Calculated properties

According to r2SCAN+rVV10, CsFeSe2 (space group C2/m, monoclinic) has a formation enthalpy of -1.0 eV/atom.
According to HSE06, MgBe3O4 (space group P1) has a formation enthalpy of -2.8 eV/atom.
At the r2SCAN+rVV10 level, BiS4Te (space group P-1, triclinic) shows a formation enthalpy of -0.1 eV/atom.
At the r2SCAN+rVV10 level, Ge3MoSe6 (space group P1) shows a formation enthalpy of -0.4 eV/atom.
At the r2SCAN level, CuGaO3 (space group Immm, orthorhombic) shows a formation enthalpy of -1.2 eV/atom.
According to r2SCAN, Mg3O5Zn2 (space group R-3m, rhombohedral) has a formation enthalpy of -2.4 eV/atom.
At the r2SCAN level, CsMgFeH7 (space group C2) shows a formation enthalpy of -0.2 eV/atom.
At the r2SCAN level, BaN4 (space group Fmmm, orthorhombic) shows a formation enthalpy of -0.4 eV/atom.